First-principles data

WNiSi (No. 38), Au on the Ni site (next to 6 Si), with 25% gold by DFT-LDA → density of states within about 0.4 eV of the Fermi level 0.618 states/eV per atom
damiaoite (PtIn2), (111)-oriented surface, slab thickness = 3.7 Å by DFT (PBE) (remark: doubtful) → density of states within about 0.2 eV of the Fermi level 0.653 states/eV per atom